{"formula": "HfO2", "sg": "Pca21", "case": "Al on Hf's site next to a vacancy of O, charge +2, spin 1/2, on the O site with 4 Hf at a mean 2.18 Å, about C1 symmetry, nucleus: Hf with 7 O at 2.01 to 2.32 Å, 2.32 Å from the atom with the most spin", "xc": "PBEsol on HSE06 geometries", "remark": "the electron may be partly the host's own; the isotropic part lacks core polarization", "isotropic component of the ¹⁷⁷Hf hyperfine tensor [MHz]": -5.12, "¹⁷⁷Hf anisotropic hyperfine parameter b (A∥ = a + 2b) [MHz]": 0.42}